Computed values

InMn2AgS4 [I-42m, #121] was studied in r2SCAN (remark: without LO-TO splitting), where its ω_max(Γ) equals 320 cm-1. Cd3O2S [Cc, #9] was studied in r2SCAN, where its max. phonon frequency equals 463 cm-1, its highest zone-center longitudinal optical phonon frequency equals 457 cm-1, its phonon band center equals 226 cm-1, its equivalent Debye temperature for the first phonon frequency moment equals 433 K, its largest frequency gap in the phonon band structure equals 60 cm-1 and its E_ZPE equals 42.0 meV atom⁻¹. Within HSE06+SOC, BaAsF [Cmcm] is found to have an undoped electrical conductivity over relaxation time at room temperature of 250 ×10¹⁸ per Ω m s, an undoped electrical conductivity over relaxation time at 600 K of 250 ×10¹⁸ per Ω m s and an undoped electrical conductivity over relaxation time at 900 K of 250 ×10¹⁸ per Ω m s. HfTi2Pd4Sb4 [I-42m] was studied in r2SCAN, where its Frohlich constant for electrons equals 0.269, its polaronic binding energy of a conduction electron equals 7.0 meV, its αh equals 0.173, its polaron binding energy for holes equals 4.5 meV, its hole-polaron mass m_pol equals 0.73 m_e and its mean LO phonon frequency ωLO equals 26 meV. Within HSE06+SOC, electrons in MoSeS [P-6m2] is found to have a S (300 K, doping 1e+18 cm⁻³) of -519 μV/K, a S (300 K, doping 1e+19 cm⁻³) of -321 μV/K, a S (300 K, doping 1e+20 cm⁻³) of -128 μV/K and a S (300 K, doping 1e+21 cm⁻³) of -18 μV/K. NH6VP2O6 [Cmc21, #36] was studied in r2SCAN+U+rVV10 and HSE06, where its static k value equals 6.7. Within r2SCAN+U, Li2Mn(SO4)2 [P21/c] is found to have a formation energy from the elements of -2.00 eV per atom. Within r2SCAN+SOC, hole transport in GaMg2CuSe4 [I-42m, #121] is found to have a peak thermoelectric power factor per relaxation time at room temperature of 16 ×10¹⁰ W/(m K² s), a peak thermoelectric power factor per relaxation time at 600 K of 33 ×10¹⁰ W/(m K² s) and a peak thermoelectric power factor per relaxation time at 900 K of 38 ×10¹⁰ W/(m K² s). Experiment gives Cu2ZnGeS4 (phase not stated) an electronic permittivity of 6.3 (Sellmeier extrapolation to infinite wavelength, spectroscopic ellipsometry). Within r2SCAN, stannite CZGS is found to have a frequency of the most intense Raman mode of 336 cm-1, a strongest Raman peak area as % of total spectral area of 67, an absolute Raman scattering efficiency of the strongest line of 24000 ×10⁻⁹ per cm per sr, a total Raman scattering efficiency S of 36000 ×10⁻⁹ per cm per sr and a directionally averaged high-frequency permittivity of 8.12. Hole transport in RuNiTi2Sb2 [I-42d, #122] was studied in HSE06+SOC, where its S (300 K, doping 1e+18 cm⁻³) equals 542 μV/K, its S (300 K, doping 1e+19 cm⁻³) equals 351 μV/K, its S (300 K, doping 1e+20 cm⁻³) equals 191 μV/K and its S (300 K, doping 1e+21 cm⁻³) equals 76 μV/K. Within r2SCAN, AlSiP [R3m, #160] (absolute temperature 600 K) is found to have a 50% quantile of the κL-weighted phonon frequency distribution for a 100 nm grain size of 147 cm-1 and a 90% quantile of the κL-weighted phonon frequency distribution for a 100 nm grain size of 259 cm-1. Within r2SCAN, aluminium antimonate [I41md, #109] (absolute temperature 300 K) is found to have a third-order anharmonic force in classically sampled thermal configurations as a percent of the harmonic force of 11, a percent 4-phonon contribution to τ⁻¹ of heat-carrying phonons of 2 and a coherence contribution to lattice thermal conductivity in percent of 2. ZnGeP2O8 [C2/m, #12] was studied in r2SCAN, where its one-dimensional rms displacement of Zn atoms at 298 K equals 0.128 angstrom, its one-dimensional rms displacement of Ge atoms at 298 K equals 0.062 angstrom, its one-dimensional rms displacement of P atoms at 298 K equals 0.061 angstrom and its one-dimensional rms displacement of O atoms at 298 K equals 0.079 angstrom. Within r2SCAN+U, alpha-chromic phosphate is found to have a mass-specific isochoric heat capacity at 298 K of 0.636 J/g·K. Within r2SCAN, ZnMg2BN3 [P63/mmc, #194] is found to have a max. phonon frequency of 1868 cm-1, a phonon band center of 465 cm-1, an equivalent Debye temperature for the first phonon frequency moment of 891 K, a largest frequency gap in the phonon band structure of 634 cm-1, an E_ZPE of 86.4 meV atom⁻¹ and a mass-specific isochoric heat capacity at 298 K of 0.728 J/g·K. Within r2SCAN, SnCaN2 [R-3m, #166] (remark: without LO-TO splitting) is found to have an ω_max(Γ) of 580 cm-1.